Relaxed structures from a DFT study of interstitial Fe in Al7BN8 (Cm)

They can include metastable forms and reference structures, such as a clean host or a free molecule. Learned potentials proposed many of the starting structures, and made any amorphous part.

A periodic cell (Al42B6FeN48, charge +4, net moment 2 μB), relaxed in DD-RSH-CAM with forces of up to 0.22 eV/Å left:
97
Lattice="9.7657 0 0.0055 4.8829 -9.1373 0.0027 -0.0177 0 -10.5579" pbc="T T T"
Al 4.982 -6.139 -10.55
Al 9.702 -0.017 -10.55
N 3.075 -0.014 -10.538
N 8.082 -3.023 -10.428
Al 2.622 -1.623 -9.847
Al 7.18 -1.489 -9.814
Al 2.502 -4.655 -9.687
Al 7.308 -4.599 -9.701
N 5.362 -1.569 -9.689
N 5.468 -7.684 -9.619
Al 7.336 -7.665 -9.629
N 10.325 -7.594 -9.626
Al 12.217 -7.59 -9.647
N 5.453 -4.567 -9.646
N 10.358 -4.577 -9.627
N 10.31 -1.578 -9.554
Fe 9 -2.781 -8.566
N 2.982 -1.814 -8.038
Al 4.922 -7.56 -7.864
Al 4.918 -4.621 -7.878
N 8 -4.378 -7.854
Al 4.858 -1.586 -7.892
Al 9.827 -7.685 -7.848
N 12.791 -7.543 -7.794
N 2.991 -4.859 -7.818
Al 10.024 -4.772 -7.815
N 7.595 -1.709 -7.803
Al 1.197 -1.349 -7.795
N 7.919 -7.67 -7.714
N 10.355 -3.013 -7.1
N 10.619 -6.224 -6.958
B 12.249 -6.201 -6.97
N 5.56 -6.065 -6.998
Al 2.556 -3.284 -7.002
N 5.64 -3.085 -7.001
N 5.48 -0.087 -7.022
Al 12.207 -9.11 -6.946
N 5.826 -8.94 -6.905
Al 7.387 -5.992 -6.949
B 7.182 -3.042 -6.865
B 7.278 -8.59 -6.685
N 7.869 -9.022 -5.378
N 12.756 -6.119 -5.414
N 7.803 -3.034 -5.422
Al 9.767 -9.124 -5.265
Al 4.881 -6.088 -5.267
N 3.086 -3.048 -5.297
Al 9.707 -3.026 -5.302
N 7.989 -0.014 -5.263
Al 4.964 -9.103 -5.215
N 8.002 -6.051 -5.237
Al 9.876 -6.121 -5.226
Al 4.964 -3.052 -5.222
Al 12.255 -7.651 -4.353
Al 2.478 -4.559 -4.392
N 5.483 -4.588 -4.356
N 10.358 -4.531 -4.428
Al 2.471 -1.542 -4.398
N 5.456 -1.498 -4.367
Al 7.331 -1.48 -4.351
N 10.361 -1.536 -4.416
N 5.481 -7.576 -4.325
N 10.378 -7.645 -4.342
Al 7.353 -7.502 -4.28
Al 7.348 -4.583 -4.334
Al 4.936 -7.643 -2.554
Al 9.84 -7.605 -2.57
Al 4.964 -4.579 -2.583
Al 9.828 -4.61 -2.643
N 3.041 -4.463 -2.575
N 3.034 -1.661 -2.562
Al 4.952 -1.54 -2.583
Al 9.825 -1.503 -2.631
N 12.787 -7.768 -2.514
N 7.915 -7.474 -2.481
N 7.921 -4.692 -2.496
N 7.912 -1.406 -2.519
B 2.482 -3.1 -1.85
N 10.608 -3.06 -1.875
B 12.2 -9.115 -1.747
N 5.707 -6.11 -1.727
B 7.321 -6.123 -1.709
N 10.421 -6.08 -1.718
Al 12.258 -6.106 -1.72
N 5.571 -3.058 -1.72
Al 7.405 -3.048 -1.718
N 0.642 -0.037 -1.698
Al 2.479 -0.006 -1.727
N 5.696 -0.003 -1.741
N 2.944 -3.142 -0.262
Al 10.07 -3.105 -0.168
N 12.714 -9.132 -0.129
N 7.847 -6.118 -0.108
Al 4.853 -3.111 -0.058
Al 9.849 -9.112 -0.014
Al 9.738 -6.108 -0.019
N 12.894 -6.132 0.007

A periodic cell (Al42B6FeN48, charge +3, net moment 1 μB), relaxed in DD-RSH-CAM with forces of up to 0.39 eV/Å left:
97
Lattice="9.7657 0 0.0055 4.8829 -9.1373 0.0027 -0.0177 0 -10.5579" pbc="T T T"
Al 4.971 -6.127 -10.546
N 12.858 -6.125 -10.545
N 3.085 -0.002 -10.545
Al 9.705 -0.021 -10.54
N 8.068 -3.025 -10.44
Al 2.59 -1.604 -9.847
Al 2.492 -4.639 -9.677
Al 7.301 -4.592 -9.696
N 5.372 -1.566 -9.686
Al 7.208 -1.502 -9.71
N 5.465 -7.669 -9.623
Al 7.335 -7.662 -9.631
N 10.321 -7.577 -9.624
Al 12.215 -7.597 -9.643
N 5.443 -4.561 -9.644
N 10.327 -4.524 -9.6
N 10.347 -1.559 -9.586
Fe 9.05 -2.866 -8.616
N 2.964 -1.815 -8.038
Al 4.918 -7.564 -7.866
Al 4.918 -4.613 -7.866
N 8.001 -4.408 -7.863
Al 4.857 -1.594 -7.894
Al 9.836 -7.695 -7.841
N 12.79 -7.562 -7.793
N 2.991 -4.865 -7.817
Al 9.995 -4.771 -7.781
N 7.738 -1.76 -7.843
Al 1.142 -1.372 -7.803
N 7.919 -7.674 -7.717
N 10.383 -3.044 -7.081
N 10.62 -6.229 -6.954
B 12.248 -6.214 -6.974
N 5.556 -6.072 -6.998
Al 7.386 -5.982 -6.958
Al 2.544 -3.285 -6.991
N 5.632 -3.085 -7.002
N 5.492 -0.095 -7.024
Al 7.357 -0.065 -6.999
N 5.824 -8.947 -6.91
B 7.196 -2.976 -6.923
B 7.275 -8.6 -6.695
N 7.872 -9.024 -5.383
N 12.755 -6.124 -5.412
N 7.804 -3.024 -5.426
Al 9.776 -9.13 -5.274
Al 4.88 -6.087 -5.268
N 3.092 -3.052 -5.284
Al 9.706 -3.024 -5.318
N 7.985 -0.019 -5.276
Al 4.96 -9.11 -5.22
N 7.999 -6.051 -5.239
Al 9.874 -6.119 -5.222
Al 4.972 -3.054 -5.237
Al 12.253 -7.659 -4.363
Al 2.479 -4.561 -4.389
N 5.484 -4.59 -4.356
N 10.356 -4.531 -4.419
Al 2.477 -1.542 -4.399
N 5.457 -1.5 -4.364
Al 7.333 -1.484 -4.355
N 10.366 -1.538 -4.415
N 5.479 -7.58 -4.329
N 10.376 -7.645 -4.341
Al 7.353 -7.504 -4.287
Al 7.35 -4.57 -4.346
Al 4.932 -7.639 -2.557
Al 9.839 -7.602 -2.568
Al 4.963 -4.572 -2.586
Al 9.819 -4.603 -2.638
N 3.038 -4.462 -2.571
N 3.034 -1.657 -2.559
Al 4.953 -1.538 -2.582
Al 9.825 -1.496 -2.634
N 12.783 -7.766 -2.512
N 7.913 -7.469 -2.485
N 7.912 -4.687 -2.497
N 7.912 -1.403 -2.518
N 10.606 -3.055 -1.872
B 2.48 -3.097 -1.838
N 10.577 -9.135 -1.735
B 12.199 -9.124 -1.73
N 5.698 -6.105 -1.726
B 7.318 -6.113 -1.71
N 10.412 -6.072 -1.709
Al 12.251 -6.102 -1.719
N 5.565 -3.055 -1.721
Al 7.4 -3.039 -1.695
N 0.639 -0.029 -1.7
Al 2.477 -0.002 -1.726
N 2.945 -3.134 -0.258
Al 10.046 -3.058 -0.168
N 7.841 -6.109 -0.112
Al 4.853 -3.09 -0.052
N 7.829 -0.007 -0.119
Al 9.86 -9.118 -0.001
Al 9.728 -6.088 -0.008

A periodic cell (Al42B6FeN48, charge +2, net moment 4 μB), relaxed in DD-RSH-CAM with forces of up to 0.19 eV/Å left:
97
Lattice="9.7657 0 0.0055 4.8829 -9.1373 0.0027 -0.0177 0 -10.5579" pbc="T T T"
N 8.052 -9.127 -10.545
Al 9.912 -9.109 -10.526
Al 5.03 -6.094 -10.528
N 12.935 -6.076 -10.543
Al 4.914 -3.032 -10.536
N 8.034 -3.033 -10.462
Al 9.938 -3.032 -10.541
Al 2.55 -4.572 -9.703
Al 7.393 -4.644 -9.749
N 10.467 -4.596 -9.717
Al 2.551 -1.496 -9.705
N 10.467 -1.469 -9.715
Al 7.393 -1.423 -9.75
Al 7.397 -7.668 -9.635
N 5.512 -7.632 -9.613
N 10.395 -7.571 -9.61
Al 12.28 -7.536 -9.632
N 5.517 -4.532 -9.594
N 5.516 -1.531 -9.592
N 8.147 -4.883 -8.052
N 8.144 -1.184 -8.052
Al 10.044 -4.734 -7.956
Al 10.042 -1.333 -7.955
Al 4.893 -4.619 -7.854
Al 4.891 -1.446 -7.853
N 7.943 -7.825 -7.767
Al 4.968 -7.559 -7.844
Al 9.85 -7.643 -7.841
N 12.825 -7.379 -7.763
N 3.002 -4.645 -7.807
N 3 -1.421 -7.807
Fe 8.2 -3.033 -7.656
N 10.287 -3.034 -7.061
N 5.765 -9.055 -6.97
B 7.358 -9.082 -6.96
Al 12.291 -9.011 -6.987
Al 7.408 -6.193 -6.991
N 5.568 -6.051 -6.97
N 10.648 -6.146 -6.966
B 12.241 -6.123 -6.956
Al 2.438 -3.034 -7.001
N 5.569 -0.013 -6.972
N 5.536 -3.031 -6.828
B 6.761 -3.032 -6.231
N 12.757 -6.068 -5.384
N 2.991 0.001 -5.39
Al 9.763 -9.126 -5.255
Al 4.88 -6.078 -5.256
N 7.766 -3.033 -5.294
Al 9.81 -3.032 -5.257
Al 4.994 -9.106 -5.249
N 12.882 -9.126 -5.246
N 7.998 -6.078 -5.249
Al 9.876 -6.098 -5.246
N 2.973 -3.034 -5.239
Al 4.772 -3.032 -5.035
N 5.499 -7.572 -4.353
Al 7.378 -7.59 -4.359
N 10.381 -7.631 -4.351
Al 12.259 -7.615 -4.357
N 10.327 -4.54 -4.358
N 10.328 -1.525 -4.357
Al 2.439 -4.555 -4.339
N 5.464 -4.573 -4.311
Al 2.44 -1.513 -4.342
N 5.466 -1.491 -4.309
Al 7.333 -4.695 -4.239
Al 7.335 -1.371 -4.238
Al 4.968 -7.609 -2.576
Al 9.85 -7.593 -2.574
Al 9.849 -4.572 -2.556
Al 9.849 -1.494 -2.554
N 12.816 -7.725 -2.534
N 7.933 -7.479 -2.535
N 7.937 -4.687 -2.475
Al 4.953 -4.556 -2.517
N 3.04 -4.422 -2.521
N 3.037 -1.645 -2.523
Al 4.952 -1.508 -2.516
N 7.938 -1.379 -2.474
N 5.571 -9.114 -1.73
Al 7.404 -9.118 -1.702
N 10.612 -9.112 -1.719
B 12.246 -9.07 -1.706
N 5.729 -6.089 -1.722
B 7.363 -6.132 -1.708
N 10.453 -6.087 -1.728
Al 12.287 -6.086 -1.7
B 2.478 -3.033 -1.736
N 5.573 -3.032 -1.691
Al 7.409 -3.033 -1.665
N 10.606 -3.032 -1.746
N 12.771 -9.057 -0.189
N 7.889 -6.148 -0.191
N 3.047 -3.035 -0.156
Al 4.912 -9.106 -0.023
Al 9.795 -6.098 -0.02

A periodic cell (Al42B6FeN48, charge +1, net moment 3 μB), relaxed in DD-RSH-CAM:
97
Lattice="9.7657 0 0.0055 4.8829 -9.1373 0.0027 -0.0177 0 -10.5579" pbc="T T T"
Al 4.978 -6.081 -10.551
N 7.882 -9.135 -10.53
Al 9.862 -3.049 -10.547
Al 9.711 -9.135 -10.379
N 12.612 -9.135 -10.437
N 5.436 -7.636 -9.667
Al 2.479 -4.582 -9.676
Al 7.362 -4.551 -9.673
N 10.366 -4.59 -9.657
N 5.483 -4.542 -9.659
N 10.319 -1.493 -9.664
Al 7.314 -7.629 -9.646
N 10.316 -7.574 -9.597
N 5.433 -1.558 -9.599
Al 2.431 -1.504 -9.649
Al 12.189 -7.499 -9.542
Al 7.305 -1.633 -9.546
Al 4.949 -7.589 -7.872
Al 4.948 -4.573 -7.885
Al 9.832 -4.557 -7.882
Al 9.831 -1.543 -7.869
N 7.897 -7.746 -7.814
Al 9.81 -7.611 -7.821
N 12.798 -7.457 -7.768
N 3.03 -4.679 -7.848
N 7.914 -4.454 -7.846
N 7.914 -1.676 -7.772
Al 4.927 -1.52 -7.823
N 3.016 -1.386 -7.816
N 5.705 -9.134 -7.056
B 7.339 -9.135 -7.035
N 10.436 -9.134 -6.991
Al 12.273 -9.135 -6.991
N 5.548 -6.076 -7.03
Al 7.38 -6.086 -7.004
N 10.588 -6.074 -7.017
B 12.233 -6.04 -7.021
N 5.706 -3.055 -7.019
B 7.35 -3.094 -7.023
N 10.432 -3.054 -7.026
Al 2.498 -3.046 -7.006
N 12.76 -6.009 -5.503
N 7.877 -3.124 -5.506
N 7.91 -9.135 -5.447
Al 5.065 -9.135 -5.296
Al 9.794 -9.134 -5.277
Al 4.901 -6.076 -5.317
N 8.046 -6.09 -5.288
Al 9.903 -6.07 -5.265
Al 5.021 -3.061 -5.266
Al 9.784 -3.057 -5.314
N 3.163 -3.043 -5.29
N 12.922 -9.134 -5.242
N 5.591 -7.578 -4.455
Al 12.267 -7.506 -4.53
Al 7.385 -1.626 -4.532
N 10.474 -1.554 -4.452
Al 7.442 -7.595 -4.428
N 5.515 -4.597 -4.358
Al 7.399 -4.628 -4.375
Al 2.516 -4.505 -4.377
N 10.398 -4.534 -4.355
Al 2.56 -1.538 -4.43
N 10.398 -7.631 -4.342
N 5.516 -1.499 -4.345
N 13.028 -7.251 -2.84
N 8.145 -1.883 -2.843
Fe 12.996 -9.135 -2.682
Al 5.137 -7.458 -2.686
Al 10.02 -1.672 -2.683
Al 9.816 -7.586 -2.566
Al 9.851 -4.604 -2.583
Al 4.969 -4.528 -2.586
Al 4.933 -1.546 -2.569
N 7.903 -7.524 -2.539
N 7.943 -4.788 -2.512
N 3.061 -4.346 -2.515
N 3.019 -1.612 -2.541
N 5.409 -9.134 -1.801
B 7.368 -6.064 -1.712
N 10.451 -6.108 -1.714
N 5.767 -6.031 -1.719
Al 12.291 -5.986 -1.739
B 2.483 -3.069 -1.715
Al 7.409 -3.147 -1.741
N 10.648 -3.099 -1.716
N 5.569 -3.023 -1.717
Al 2.442 0.001 -1.723
N 10.466 -9.133 -1.541
B 11.856 -9.134 -1.105
N 7.875 -6.102 -0.133
N 2.992 -3.031 -0.136
Al 14.601 -9.134 -0.009
Al 9.764 -6.089 -0.001
N 12.881 -6.096 0.006
Al 4.882 -3.043 -0.003
N 8 -3.036 0.004

A periodic cell (Al42B6FeN48, net moment 2 μB), relaxed in DD-RSH-CAM with forces of up to 0.30 eV/Å left:
97
Lattice="9.7657 0 0.0055 4.8829 -9.1373 0.0027 -0.0177 0 -10.5579" pbc="T T T"
N 12.787 -6.1 -10.505
Al 9.911 -3.044 -10.545
Al 5.029 -0.02 -10.549
Al 4.86 -6.1 -10.426
Al 9.888 -6.101 -10.432
N 8.063 -6.1 -10.283
N 5.509 -7.632 -9.651
N 5.508 -4.569 -9.651
N 5.531 -1.568 -9.663
Al 7.412 -1.562 -9.672
Al 2.529 -1.501 -9.675
N 10.413 -1.496 -9.66
Al 7.418 -7.663 -9.598
N 10.439 -7.657 -9.616
Al 12.28 -7.634 -9.628
Al 2.514 -4.567 -9.633
Al 7.417 -4.537 -9.598
N 10.439 -4.544 -9.617
Al 9.87 -7.657 -7.857
Al 5 -7.618 -7.855
Al 5 -4.583 -7.856
Al 9.87 -4.545 -7.856
Al 4.996 -1.525 -7.887
Al 9.879 -1.539 -7.885
N 7.951 -7.795 -7.768
N 12.851 -7.495 -7.802
N 3.086 -4.704 -7.808
N 7.952 -4.405 -7.768
N 7.964 -1.646 -7.84
N 3.081 -1.418 -7.843
N 10.63 -6.101 -7.051
N 5.599 -6.1 -7.01
Al 7.437 -6.1 -6.993
B 12.272 -6.101 -7.029
Al 2.545 -3.043 -7.007
N 5.749 -3.048 -7.04
B 7.391 -3.041 -7.013
N 10.474 -3.035 -7.011
N 0.866 -0.016 -7.043
B 2.508 -0.021 -7.016
N 5.592 -0.029 -7.014
Al 7.428 -0.021 -7.004
N 7.891 -3.014 -5.469
N 3.008 -0.049 -5.473
N 12.821 -6.1 -5.444
Al 4.946 -6.101 -5.296
N 8.049 -6.1 -5.252
Al 9.933 -6.101 -5.296
N 3.197 -3.046 -5.288
Al 5.069 -3.036 -5.292
Al 9.79 -3.046 -5.309
Al 0.186 -0.028 -5.295
Al 4.907 -0.018 -5.312
N 8.08 -0.017 -5.285
Al 12.305 -7.651 -4.458
N 10.472 -7.649 -4.459
N 10.471 -4.552 -4.459
Al 2.538 -4.549 -4.464
Al 7.437 -7.656 -4.422
N 5.528 -7.613 -4.361
N 5.527 -4.589 -4.361
Al 7.436 -4.544 -4.421
Al 2.539 -1.575 -4.384
N 10.418 -1.565 -4.362
N 5.535 -1.499 -4.365
Al 7.421 -1.488 -4.382
N 8.207 -7.934 -2.782
N 8.207 -4.268 -2.78
Al 4.798 -7.761 -2.668
Al 10.032 -7.742 -2.675
Al 10.033 -4.46 -2.674
Al 4.797 -4.439 -2.668
N 12.709 -7.764 -2.565
N 2.942 -4.438 -2.572
Al 4.988 -1.544 -2.591
Al 9.87 -1.52 -2.588
N 3.076 -1.735 -2.526
N 7.959 -1.329 -2.524
N 5.585 -9.122 -1.752
N 5.113 -6.099 -1.764
B 6.442 -6.099 -1.848
Fe 8.162 -6.102 -1.826
N 5.584 -3.079 -1.751
N 10.351 -6.101 -1.74
Al 12.256 -6.1 -1.712
B 2.481 -3.018 -1.737
Al 7.442 -2.985 -1.746
N 10.668 -2.996 -1.716
Al 2.561 -0.077 -1.749
N 5.786 -0.068 -1.72
B 7.365 -0.044 -1.736
N 3.05 -3.056 -0.143
N 7.934 -0.007 -0.139
Al 4.941 -3.061 -0.021
N 8.049 -3.06 0.001
Al 0.058 -0.002 -0.024
N 3.167 -0.004 -0.002

A periodic cell (Al42B6FeN48, charge -1, net moment 1 μB), relaxed in DD-RSH-CAM with forces of up to 0.31 eV/Å left:
97
Lattice="9.7657 0 0.0055 4.8829 -9.1373 0.0027 -0.0177 0 -10.5579" pbc="T T T"
N 3.148 -0.015 -10.554
Al 4.884 -6.104 -10.469
N 12.791 -6.105 -10.488
Al 9.908 -3.049 -10.546
Al 5.026 -0.021 -10.549
Al 9.894 -6.108 -10.448
N 8.093 -6.112 -10.24
N 5.512 -7.634 -9.654
N 5.51 -4.572 -9.655
N 5.535 -1.569 -9.662
Al 7.415 -1.563 -9.67
Al 2.53 -1.509 -9.671
N 10.415 -1.501 -9.657
Al 7.42 -7.666 -9.609
N 10.448 -7.666 -9.618
Al 12.288 -7.638 -9.627
Al 2.521 -4.572 -9.632
Al 7.417 -4.552 -9.617
N 10.446 -4.544 -9.62
Al 9.864 -7.659 -7.865
Al 5.001 -7.617 -7.862
Al 5.001 -4.586 -7.862
Al 9.864 -4.547 -7.866
Al 4.993 -1.527 -7.888
Al 9.874 -1.539 -7.884
N 7.945 -7.806 -7.765
N 12.852 -7.501 -7.796
N 3.085 -4.706 -7.801
N 7.947 -4.405 -7.768
N 7.961 -1.646 -7.836
N 3.081 -1.426 -7.839
N 10.626 -6.103 -7.054
N 5.599 -6.102 -7.013
Al 7.436 -6.104 -6.997
B 12.271 -6.106 -7.028
B 7.388 -3.055 -7.006
Al 2.536 -3.045 -7.005
N 5.742 -3.047 -7.041
N 10.464 -3.037 -7.01
N 0.857 -0.016 -7.04
B 2.505 -0.013 -7.007
N 5.581 -0.028 -7.009
Al 7.419 -0.024 -7.001
N 7.877 -3.027 -5.467
N 2.994 -0.042 -5.468
N 12.824 -6.106 -5.446
Al 4.945 -6.101 -5.297
N 8.049 -6.101 -5.259
Al 9.934 -6.101 -5.291
Al 9.777 -3.058 -5.301
N 3.194 -3.036 -5.292
Al 5.063 -3.031 -5.292
Al 0.18 -0.03 -5.29
Al 4.893 -0.006 -5.301
N 8.074 -0.027 -5.287
Al 12.312 -7.659 -4.451
N 10.48 -7.645 -4.459
N 10.494 -4.555 -4.476
Al 2.556 -4.548 -4.468
N 5.517 -7.615 -4.369
Al 7.427 -7.631 -4.382
N 5.512 -4.581 -4.373
Al 7.425 -4.571 -4.386
Al 2.533 -1.569 -4.376
N 10.411 -1.571 -4.361
N 5.53 -1.492 -4.366
Al 7.417 -1.496 -4.374
N 8.242 -7.965 -2.783
N 8.285 -4.225 -2.804
Al 10.046 -7.724 -2.662
Al 4.809 -4.459 -2.652
Al 10.097 -4.458 -2.677
N 12.709 -7.787 -2.569
Al 4.821 -7.736 -2.649
N 2.935 -4.418 -2.58
Al 4.979 -1.534 -2.589
Al 9.858 -1.521 -2.584
N 3.072 -1.729 -2.518
N 7.951 -1.339 -2.515
B 6.394 -6.019 -1.929
Fe 8.127 -6.041 -1.863
N 5.017 -6.105 -1.771
N 5.575 -3.066 -1.752
N 5.581 -9.128 -1.747
N 10.386 -6.09 -1.741
Al 12.306 -6.103 -1.713
B 2.483 -3.005 -1.741
Al 7.436 -3.021 -1.744
N 10.677 -2.982 -1.706
Al 2.557 -0.058 -1.742
N 5.786 -0.065 -1.714
B 7.361 -0.052 -1.746
N 3.054 -3.058 -0.138
N 7.937 -0.013 -0.135
Al 4.941 -3.063 -0.021
N 8.048 -3.061 0.003
Al 0.057 -0.005 -0.022

A periodic cell (Al42B6FeN48, charge -1, net moment 3 μB), relaxed in DD-RSH-CAM with forces of up to 0.16 eV/Å left:
97
Lattice="9.7657 0 0.0055 4.8829 -9.1373 0.0027 -0.0177 0 -10.5579" pbc="T T T"
Al 5.031 -0.021 -10.55
Al 9.921 -6.101 -10.455
N 12.775 -6.101 -10.458
Al 9.913 -3.043 -10.547
Al 4.86 -6.101 -10.432
N 8.111 -6.102 -10.263
N 5.519 -7.629 -9.651
N 5.517 -4.572 -9.652
N 5.538 -1.57 -9.663
Al 7.418 -1.562 -9.674
Al 2.535 -1.501 -9.676
N 10.42 -1.494 -9.658
Al 7.427 -7.653 -9.61
N 10.447 -7.666 -9.615
Al 12.285 -7.644 -9.616
Al 2.519 -4.559 -9.623
Al 7.426 -4.55 -9.611
N 10.447 -4.534 -9.614
Al 9.869 -7.656 -7.862
Al 5.006 -7.619 -7.857
Al 5.005 -4.582 -7.857
Al 9.87 -4.545 -7.862
Al 4.997 -1.525 -7.89
Al 9.879 -1.54 -7.886
N 7.951 -7.798 -7.765
N 12.858 -7.498 -7.789
N 3.091 -4.704 -7.795
N 7.951 -4.405 -7.766
N 7.967 -1.644 -7.843
N 3.086 -1.422 -7.845
N 10.627 -6.101 -7.054
N 5.601 -6.1 -7.009
Al 7.438 -6.1 -6.989
B 12.277 -6.102 -7.021
B 7.394 -3.055 -7.006
Al 2.542 -3.039 -7.006
N 5.747 -3.045 -7.044
N 10.469 -3.035 -7.006
N 0.865 -0.017 -7.045
B 2.511 -0.009 -7.008
N 5.587 -0.029 -7.01
Al 7.425 -0.026 -7.004
N 7.882 -3.027 -5.473
N 3 -0.038 -5.474
N 12.833 -6.102 -5.442
Al 4.953 -6.101 -5.289
Al 9.937 -6.101 -5.293
Al 9.781 -3.063 -5.296
N 3.198 -3.031 -5.293
Al 5.069 -3.026 -5.298
Al 0.185 -0.038 -5.298
Al 4.9 -0.004 -5.301
N 8.081 -0.033 -5.291
N 8.05 -6.1 -5.249
Al 12.318 -7.662 -4.461
N 10.491 -7.642 -4.469
N 10.495 -4.561 -4.47
Al 2.555 -4.541 -4.468
N 5.521 -7.626 -4.372
Al 7.433 -7.641 -4.383
N 5.519 -4.574 -4.374
Al 7.431 -4.561 -4.383
Al 2.536 -1.567 -4.377
N 10.414 -1.574 -4.362
N 5.533 -1.491 -4.366
Al 7.421 -1.5 -4.375
N 8.28 -7.974 -2.797
N 8.289 -4.213 -2.807
Al 4.803 -7.778 -2.668
Al 10.079 -7.719 -2.665
Al 10.085 -4.478 -2.666
Al 4.803 -4.424 -2.668
N 12.701 -7.804 -2.581
N 2.935 -4.399 -2.587
Al 4.979 -1.521 -2.589
Al 9.861 -1.543 -2.585
N 3.074 -1.725 -2.52
N 7.954 -1.335 -2.515
B 6.203 -6.085 -1.918
N 4.859 -6.104 -1.769
Fe 7.998 -6.095 -1.837
N 5.58 -3.056 -1.753
Al 7.442 -3.011 -1.753
Al 2.56 -0.053 -1.755
B 7.366 -0.056 -1.753
N 0.699 -0.005 -1.754
N 10.416 -6.099 -1.735
Al 12.358 -6.1 -1.71
B 2.483 -3.004 -1.75
N 10.682 -2.993 -1.704
N 5.796 -0.068 -1.71
N 3.059 -3.053 -0.135
N 7.944 -0.009 -0.131
Al 4.945 -3.063 -0.023
N 8.05 -3.062 -0.001
Al 0.062 -0.001 -0.024
N 3.169 -0.003 -0.004

A periodic cell (Al42B6FeN48, charge -4), relaxed in DD-RSH-CAM with forces of up to 0.14 eV/Å left:
97
Lattice="9.7657 0 0.0055 4.8829 -9.1373 0.0027 -0.0177 0 -10.5579" pbc="T T T"
Al 4.867 -9.128 -10.547
N 7.985 -9.088 -10.523
Al 9.844 -9.117 -10.527
N 7.987 -3.07 -10.515
Al 9.88 -3.037 -10.471
Al 7.297 -4.712 -9.85
Al 12.239 -7.563 -9.7
Al 2.571 -4.584 -9.733
N 5.433 -4.574 -9.688
N 10.516 -4.587 -9.736
Al 7.329 -1.488 -9.689
N 10.435 -1.468 -9.667
N 5.502 -7.618 -9.636
Al 7.4 -7.575 -9.607
N 10.352 -7.582 -9.647
Al 2.515 -1.46 -9.622
N 5.447 -1.532 -9.623
N 8.195 -5.348 -8.406
Fe 7.926 -3.298 -8.215
Al 9.847 -4.547 -7.98
N 8.024 -1.214 -8.031
Al 4.952 -7.611 -7.86
Al 9.789 -7.555 -7.868
N 12.803 -7.398 -7.868
N 3.082 -4.637 -7.88
Al 5.002 -4.558 -7.854
Al 9.818 -1.582 -7.904
Al 4.968 -1.486 -7.81
N 3.049 -1.432 -7.77
N 7.886 -7.906 -7.744
N 10.619 -6.056 -7.054
B 12.244 -6.065 -7.081
N 10.421 -9.08 -6.989
Al 12.27 -9.004 -7.001
Al 7.396 -6.189 -7.042
N 5.555 -6.086 -6.985
N 0.827 -0.029 -7.016
B 2.455 -0.047 -7.007
Al 2.523 -3.082 -6.941
N 10.467 -3.049 -6.932
N 5.596 -3.005 -6.844
B 7.161 -3.176 -6.524
N 12.73 -6.058 -5.617
N 2.981 -0.036 -5.378
Al 9.763 -9.101 -5.271
Al 4.818 -6.079 -5.257
N 8.015 -6.077 -5.292
Al 9.922 -6.057 -5.296
Al 9.737 -3.051 -5.262
Al 0.096 -0.006 -5.281
N 12.866 -9.065 -5.237
N 3.076 -3.087 -5.169
Al 4.912 -3.021 -5.135
N 7.785 -2.984 -5.142
N 5.501 -7.603 -4.395
Al 7.373 -7.598 -4.409
N 10.388 -7.601 -4.375
Al 12.314 -7.464 -4.294
Al 2.53 -4.683 -4.262
N 5.484 -4.581 -4.342
Al 7.352 -4.632 -4.31
N 10.367 -4.541 -4.339
Al 2.45 -1.568 -4.334
N 10.332 -1.535 -4.331
N 5.455 -1.45 -4.308
Al 7.335 -1.379 -4.266
Al 4.847 -7.574 -2.633
Al 9.862 -7.592 -2.595
N 7.93 -7.497 -2.595
Al 4.844 -4.606 -2.586
Al 9.871 -4.566 -2.556
N 7.933 -4.716 -2.523
N 3.004 -1.562 -2.497
Al 4.91 -1.525 -2.54
Al 9.816 -1.478 -2.543
N 7.906 -1.427 -2.464
N 12.732 -7.948 -2.445
N 2.971 -4.204 -2.396
Al 12.32 -6.087 -1.911
N 5.717 -6.102 -1.767
B 7.357 -6.134 -1.788
N 5.517 -9.075 -1.723
Al 7.354 -9.071 -1.697
N 10.446 -6.093 -1.727
N 5.536 -3.065 -1.731
Al 7.379 -3.076 -1.709
B 2.449 -2.963 -1.68
N 10.55 -2.988 -1.699
N 5.656 -0.015 -1.71
B 7.35 -0.031 -1.687
N 7.864 -6.162 -0.335
N 7.853 -0.001 -0.158
N 12.911 -6.109 -0.086
N 3.019 -2.965 -0.105
Al 4.987 -6.126 -0.033
Al 9.768 -6.056 0.006
Al 4.889 -3.034 -0.01
